DFT results

Compound & Symmetry & Functional & Voigt–Reuss–Hill shear modulus [GPa] & Isotropic Young's modulus in the Voigt–Reuss–Hill (VRH) scheme [GPa] & Stiffness matrix element C11 [GPa] & Stiffness matrix element C12 [GPa] & Stiffness matrix element C13 [GPa] & Stiffness matrix element C33 [GPa] \\
\hline
Al2O6W & P-31m, no. 162 & PET-OMat-S (machine-learned potential) & 163.9 & 400.2 & 433.3 & 134.1 & 152.7 & 406.1 \\